| Compound | System | Method | Remark | Result |
|---|---|---|---|---|
| amorphous SiO2 with 4.1 OH per nm² | band of the O-H stretch of hydrogen-bonded OH bonded to Si (the 2nd highest in wavenumber of 3 such; one mode per cell) at the reacting site after the step O-H* + SiMe3(NMe2) → O-SiMe2(NMe2)* + CH4, 1.5 nm² cell | rev-vdW-DF2 | not checked against measurements; one small patch, and a learned potential made the glass; the product may have lower forms | infrared intensity (per cell, field normal to the surface) 0.9 km/mol |
| Co–Co pair (neutral atoms, isolated) | lowest-energy state found, separate α and β spatial orbitals | scalar-relativistic r²SCAN | spin-contaminated, so the true ground state's may differ | net number of unpaired spins (0.5 Å apart) 2 |